Simulation summary

When GaB3N2Sb2 (space group Pmm2, #25) is calculated with rVV10, the DOS within ~0.2 eV of EF is 0.114 states/eV per atom.

We ran r²SCAN on B2 ZrCu and found that its DOS within ~0.2 eV of EF is 1.386 states/eV per atom and its mean Fermi velocity ⟨vF⟩ is 2.924 10⁵ m/s.

In experiments on CoAl (Pm-3m), the Young's modulus is 294 GPa (B2). When B2 cobalt aluminide (space group Pm-3m, #221) is calculated with PBEsol, the DOS within ~0.2 eV of EF is 0.490 states/eV per atom, the mean Fermi velocity ⟨vF⟩ is 3.107 10⁵ m/s, the isotropic shear modulus μ (Hill approximation) is 118.9 GPa, the E_Hill is 296.2 GPa, the c11 is 303.7 GPa and the c12 is 139.6 GPa.

We ran PBE on WMo2 (space group Fmmm, #69) and found that its DOS within ~0.2 eV of EF is 0.538 states/eV per atom and its mean Fermi velocity ⟨vF⟩ is 7.772 10⁵ m/s.

We ran PBE on CsCl-type NiTi and found that its DOS within ~0.2 eV of EF is 1.414 states/eV per atom and its mean Fermi velocity ⟨vF⟩ is 3.347 10⁵ m/s.

When Hf2N (dihafnium nitride) (space group P4_2/mnm, #136) (+2.4% equibiaxial strain in (110)) is calculated with PW91, the DOS within ~0.2 eV of EF is 0.434 states/eV per atom.

We ran PBE on BaCaMn2O6 (space group P4/mmm) (remark: not the ground state; doubtful) and found that its DOS within ~0.2 eV of EF is 0.243 states/eV per atom and its spin polarization around the Fermi energy is 87.67 %.

We ran PBEsol on a 2D sheet of ordered NbSe1.5S0.5 and found that its DOS within ~0.2 eV of EF is 0.806 states/eV per atom and its average in-plane Young's modulus Y2D is 86.36 N/m.